r2SCAN meta-GGA gives a Nb-on-Ta substitution in TaMoN in #129 (1 in every 8 substituted) a substitutional energy of -0.07 eV. HSE06 hybrid DFT predicts that the (110) surface of Hf3Se in I-4 (15.3 Å film) has a calculated E_gap of 0.00 eV. DFT (PBEsol) gives TaNbW2 in #123 an E_f of -0.07 eV per atom. HSE06 hybrid DFT gives the (001) surface of UBi2 in P4/nmm (8.8 Å film) (remark: not the ground state) a magnetic moment of 0.86 μB per atom. DFT (PBEsol) gives the Ru3CuAl2 (10-10) surface in #164 (14.5 Å thick layer) a γ_surf of 2.43 J/m². r2SCAN meta-GGA predicts that the Hg3SeTe2 (010) surface in #44 (20.3 Å thick layer) has an electron affinity of 4.94 eV. AM05 predicts that Sr2Sn2SeS3 in #8 has a conduction-band effective mass of 0.17 m_0. DFT (PBEsol) predicts that TaAs in #63 has a D(E) averaged from about 0.4 eV below to about 0.4 eV above EF of 0.460 states/eV per atom. SevenNet-l3i5 (machine-learned potential) predicts that Ba3CaAg4Se2Te2F4 in #107 has a bulk modulus B0 of 42 GPa. DFT (PBEsol) gives a film with its surfaces parallel to the (100) planes of SrCu2As2 (~11 Å thick, indexed on the ordered crystal's axes) a work function φ of 3.95 eV. DFT (PBEsol) gives the (010) surface of CoAsS in Pmn21 (9.1 Å film) a D(E) averaged from about 0.2 eV below to about 0.2 eV above EF of 0.312 states/eV per atom. DFT-LDA gives the LaAu2AgAl2 (11-20) surface in #164 (11.0 Å thick layer) a work function φ of 4.24 eV. HSE06 hybrid DFT predicts that AlB3PSb3 in #6 has a D(E) averaged from about 0.4 eV below to about 0.4 eV above EF of 0.155 states/eV per atom. DFT (PBEsol) gives a Ti-on-Nb substitution (next to 2 Nb, 4 Ni and 6 Rh) in NbRhNi in #38 (8.33% Ti substitution) a D(E) averaged from about 0.4 eV below to about 0.4 eV above EF of 0.710 states/eV per atom. HSE06 hybrid DFT gives Ca3Au3PSb2 in #189 a calculated E_gap of 0.00 eV. DFT (PBEsol) gives the VWSn (110) surface in #139 (6.7 Å thick layer) a mean NN distance of 2.619 Å, a film thickness (nucleus to nucleus) of 4.994 Å and a separation of the closest pair of atoms of 2.537 Å. DFT (PBEsol) gives Hf4Pt4ZnCd3 in P-1 a D(E) averaged from about 0.4 eV below to about 0.4 eV above EF of 0.411 states/eV per atom and a formation energy referenced to the Cmcm phases of HfPtZn and HfPtCd of 14.86 meV/atom. MS2 predicts that an Ag-on-Ge substitution in ZrGeO4 in #88 (1 in every 4 substituted) has a total spin magnetic moment of the cell of 1 μ_B and a largest on-site spin moment of 0.272 μ_B. PET-OMat-S (machine-learned potential) gives Mn5Te6 in R-3 a volume per atom of 23.9 Å^3/atom. r2SCAN meta-GGA predicts that an I-on-Se substitution in NbMoS3Se in #1 (1 in every 6 substituted) (remark: doubtful: it includes the strain energy of another functional's geometry) has a substitutional energy of 0.11 eV. HSE06 hybrid DFT predicts that Li2Cd2PSb in #160 has a calculated largest spacing between adjacent energy levels near the Fermi level of 0.405 eV and a calculated energy separation between the highest filled and lowest empty states of 0.405 eV. PET-MAD-S 1.6+D3(BJ) (machine-learned potential) predicts that Zn3CdSn4As6Sb2 in #1 has an E_f of -0.18 eV per atom. HSE06 hybrid DFT predicts that B3N2As in P3m1 has a D(E) averaged from about 0.4 eV below to about 0.4 eV above EF of 0.058 states/eV per atom. optB88-vdW gives neutral Sn on the As site in Ta4SnC2As in #187 (32-atom supercell, referenced to the pure elements) (remark: doubtful: it includes the strain energy of another functional's geometry) an energy of formation of 2.38 eV.